First-principles data

- a-InGaZnO₄ at a low density of 5.24 g/cm³, O atom (bonded to 1 In, 1 Ga and 1 Zn; 3.71 Å from the defect) at an O vacancy holding one H (charge +1; as H on metal; the missing O was bonded to 1 In, 1 Ga and 1 Zn; nearest metals In at 2.1 Å, Zn at 2.4 Å, Ga at 3.3 Å, In at 3.5 Å and Zn at 3.7 Å): r2SCAN (remark: such values missed their lab check; a learned potential made the glass; includes a lasting rearrangement of the glass) NQCC C_Q for ¹⁷O 5.70 MHz, electric field gradient asymmetry parameter 0.22
- reduced-density amorphous SiO₂, reaction Si-O + HF → Si-F + H-O of one molecule with one Si-O bond, attack on the Si of an SiO4 unit at one 1.62 Å bond chosen for a low saddle point, leaving O shared by 2 Si with a bridging angle of 129°: r²SCAN+rVV10 (remark: the glass is a bond-switching model) ZPE correction to the energy of the reactant complex (relative to the isolated molecule and pristine glass) 0.06 eV